DFT results

Compound; Symmetry; expt.; Theory; Density ρ [g/cc]; Cohesive energy [eV per atom]
As2O3 (arsenious oxide); Fdd2, no. 43; "As2O3 (cubic (arsenolite), Fd-3m): density = 3890 kg/m³; As2O3 (arsenolite, Fd-3m): cohesive energy = 4.1007 eV per atom (0 K)"; r2SCAN+rVV10; 3.96; 4.18